According to GGA-PBE, Zr7C3N4 (C2/m) (-0.8% biaxial strain in the (001) plane) has a density of states N(E) averaged over approximately EF ± 0.4 eV of 0.268 states/eV per atom, an elastic strain energy of 2.695 meV/atom and an average of the two in-plane principal stresses (tension taken as positive) of -4.153 GPa.

At the GGA-PBEsol level, LaRu4P12 (Im-3, #204) (biaxially strained by -0.5% in the (001) plane) (remark: doubtful) shows a density of states N(E) averaged over approximately EF ± 0.4 eV of 0.171 states/eV per atom.